Task: estimate the r2SCAN meta-GGA result for Ni14WGe in #123.
Answer: W 5d projected DOS at the Fermi level (states/eV per W atom) 0.71, Ni 3d projected DOS at the Fermi level (states/eV per Ni atom) 1.15, Ge 4s projected DOS at the Fermi level (states/eV per Ge atom) 0.049 and Ge 4p projected DOS at the Fermi level (states/eV per Ge atom) 0.18

Task: estimate the r2SCAN meta-GGA result for BaCu2Zn2 in C2/c.
Answer: product of resistivity and electron mean free path along the least favourable axis 20.0 ×10⁻¹⁶ Ω m²

Task: estimate the r2SCAN meta-GGA result for KSbF6 (potassium hexafluoroantimonate) in #206.
Answer: Vzz(K) 2.47 ×10²¹ V/m², asymmetry parameter η of the K EFG tensor 0.00, magnitude of CQ(K) 3.61 MHz, highest K NQR frequency 1.80 MHz, Vzz(Sb) -0.87 ×10²¹ V/m² and asymmetry parameter η of the Sb EFG tensor 0.00

Q: What does r2SCAN meta-GGA give for IrZrGe2 in #71?
A: The Drude plasma frequency is 2.91 eV, the √⟨v_F²⟩ is 4.25 ×10⁵ m/s, the ρ0λ product is 26.3 ×10⁻¹⁶ Ω m², the lowest plasma frequency ωp is 2.52 eV, the largest principal plasma frequency is 3.26 eV and the ρ0λ along the best axis is 21.8 ×10⁻¹⁶ Ω m².

Task: estimate the r2SCAN+rVV10 result for PbTlRbBr6 in #149.
Answer: ΔE(VB1–VB2) 0.51 eV

Task: estimate the r2SCAN+rVV10 result for MnAc2BaS5 in #140.
Answer: electron eff. mass (ab plane) 0.47 m_0 and c-axis electron effective mass 0.82 m_0

Task: estimate the r2SCAN meta-GGA result for Pt5PdMg4 in #47.
Answer: DOS at the Fermi level (SOC included) 0.40 per eV per atom

Q: What does r2SCAN meta-GGA give for Zn3AuSr2 in #69?
A: The bulk modulus B0 is 44 GPa.

Q: What does r2SCAN meta-GGA give for Zr2HfYP4 in #10 (remark: metallic, and in good metals electrons carry most of the heat)?
A: The K/μ is 1.65, the longitudinal speed of sound is 6.15 km s⁻¹, the vt is 3.56 km s⁻¹, the average speed of sound is 3.95 km s⁻¹, the Debye temperature is 439 K and the κL,min is 1.0 W/(m K).

Q: What does r2SCAN meta-GGA give for RbK3Cr2O8 in P-3m1?
A: The Rb 4p electron count per atom (filled states) is 6.0, the occupied Rb 4p band centre relative to the VBM is -8.47 eV, the K 3p electron count per atom (filled states) is 6.0, the occupied K 3p band centre relative to the VBM is -11.49 eV, the Cr 3d electron count per atom (filled states) is 3.9 and the occupied Cr 3d band centre relative to the VBM is -3.24 eV.

Q: What does r2SCAN meta-GGA give for GaCuPtBa in #160?
A: The unscreened intraband plasma energy is 5.00 eV, the minimum unscreened plasma energy over polarizations is 2.42 eV, the position of the lowest plasmon resonance is 9.97 eV, the quasi-static Q_LSPR (−ε1/ε2) at 633 nm is 0.66, the opaque-surface solar absorptance α_sol is 41 % and the light transmittance τv of a 10 nm layer is 47 %.

Q: What does r2SCAN+U give for Co3Mg2CuO8 in #160?
A: The theoretical energy gap is 0.35 eV.

Q: What does r2SCAN+U give for Mn4Na3F12 in #204?
A: The saturation magnetic polarisation Js is 0.88 T and the DOS spin polarization at EF is 100 %.

Task: estimate the r2SCAN meta-GGA result for Ag4NiY5 in #123.
Answer: N(EF) 0.63 per eV per atom

Q: What does r2SCAN meta-GGA give for Ni3CoP2 in #72?
A: The average interband contribution to Im(ε) in the 800–2500 nm range is 30.

Task: estimate the r2SCAN meta-GGA result for Ga5Rh6Ta in #65.
Answer: Drude plasma frequency 4.06 eV, √⟨v_F²⟩ 5.43 ×10⁵ m/s, ρ0λ product 17.0 ×10⁻¹⁶ Ω m², lowest plasma frequency ωp 2.18 eV, largest principal plasma frequency 5.86 eV and ρ0λ along the best axis 8.55 ×10⁻¹⁶ Ω m²

Q: What does r2SCAN meta-GGA give for RuCaGe3 in #194?
A: The single-crystal elastic constant C11 is 168 GPa, the single-crystal elastic constant C12 is 117 GPa, the single-crystal elastic constant C13 is 51.3 GPa, the single-crystal elastic constant C33 is 186 GPa and the single-crystal elastic constant C44 is 58.1 GPa.

Task: estimate the r2SCAN meta-GGA result for OsV in #221.
Answer: Drude plasma frequency 6.71 eV, √⟨v_F²⟩ 5.57 ×10⁵ m/s, ρ0λ product 6.37 ×10⁻¹⁶ Ω m² and transport spin polarisation 62 %

Task: estimate the r2SCAN+rVV10 result for BaErAgTe3 in Cmcm.
Answer: electron effective mass along a 0.30 m_0, conduction-band effective mass along b 0.93 m_0 and c-axis electron effective mass 0.96 m_0

Task: estimate the r2SCAN meta-GGA result for CdAg3Na3Cl8 in #166.
Answer: electron band mass 0.40 m_0

Q: What does r2SCAN meta-GGA give for GaRuCa2N in #123?
A: The mean atoms-in-molecules (AIM) charge on Ca is 1.35 e, the mean atoms-in-molecules (AIM) charge on Ru is -0.27 e, the mean atoms-in-molecules (AIM) charge on Ga is -0.99 e and the mean atoms-in-molecules (AIM) charge on N is -1.45 e.

Q: What does r2SCAN meta-GGA give for Al3Ga2SrBa2 in #194?
A: The average Bader volume per Ba atom is 28.3 Å^3, the average Bader volume per Sr atom is 24.4 Å^3, the average Bader volume per Ga atom is 36.1 Å^3 and the average Bader volume per Al atom is 22.7 Å^3.

Task: estimate the r2SCAN meta-GGA result for Y2NiPt in Pmc21.
Answer: Vzz(Ni) -2.83 ×10²¹ V/m², asymmetry parameter η of the Ni EFG tensor 0.94, magnitude of CQ(Ni) 11.1 MHz and highest Ni NQR frequency 6.30 MHz

Task: estimate the r2SCAN+rVV10 result for BiSnLa4Te2 in #10.
Answer: volume-normalized absorption cross section of a small nanosphere in water (400–700 nm) 13 μm²/μm³ and volume-normalized absorption cross section of a small nanosphere in water (700–1350 nm) 5.5 μm²/μm³

Q: What does r2SCAN meta-GGA give for Ru2Sc3 in #139?
A: The volume-normalized absorption cross section of a small nanosphere in water (400–700 nm) is 15 μm²/μm³ and the volume-normalized absorption cross section of a small nanosphere in water (700–1350 nm) is 5.5 μm²/μm³.

Q: What does r2SCAN+rVV10 give for C13H12O4 in #4?
A: The electron band mass is 15.00 m_0.

Q: What does r2SCAN meta-GGA give for NbNiSi in Pnma?
A: The product of resistivity and electron mean free path along the least favourable axis is 25.4 ×10⁻¹⁶ Ω m².

Q: What does r2SCAN meta-GGA give for MnGe2Te2F2 in P-4m2?
A: The formation energy per atom is -0.84 eV atom⁻¹.

Task: estimate the r2SCAN shifted to the HSE06 gap result for RbAsF4 in #4.
Answer: index of refraction at 589 nm for light polarized 12° from the c-axis 1.48, index of refraction for b-polarized light (589 nm) 1.51 and refractive index at 589 nm in a direction 33° from the a axis 1.55

Q: What does r2SCAN+rVV10 give for CdH2SBr2 in #36?
A: The Vzz(Cd) is 4.22 ×10²¹ V/m², the asymmetry parameter η of the Cd EFG tensor is 0.51, the Vzz(H) is 1.90 ×10²¹ V/m², the asymmetry parameter η of the H EFG tensor is 0.08, the magnitude of CQ(H) is 0.131 MHz and the highest H NQR frequency is 0.101 MHz.

Task: estimate the r2SCAN+rVV10 result for AcPbO2Cl in #107.
Answer: ΔE(VB1–VB2) 0.85 eV

Q: What does r2SCAN+U give for LiSrFeF6 in P21/c?
A: The single-crystal elastic constant C46 is -10.4 GPa.